Computed values

We ran r2SCAN on an O atom (neighbours Zn at 1.89 Å (which has 3 O), In at 2.10 Å (4 O), In at 2.13 Å (5 O); 2.67 Å from the defect) at an O vacancy holding two H (charge +1; as H2; the missing O was bonded to 2 In, 1 Ga and 1 Zn; nearest metals Zn at 2.2 Å, Ga at 2.3 Å, In at 2.6 Å, In at 2.6 Å and Ga at 3.2 Å) in low-density a-InGaZnO4 (ρ = 4.75 g/cm³) (remark: not checked against measurements; a learned potential made the glass; this form is never the stable one in HSE06) and found that its ¹⁷O Fermi contact term is -63.4 MHz, its smallest-magnitude principal value of the ¹⁷O hyperfine tensor is -51.8 MHz, its ¹⁷O HFC tensor principal value of intermediate magnitude is -52.2 MHz and its largest-magnitude ¹⁷O A-tensor principal component is -86.3 MHz.